Calculated properties

1. Mg7S2Se3Te2 (R3m), +2% biaxial strain in the (0001) plane: vdW-DF-cx average volume per atom 28 A^3/atom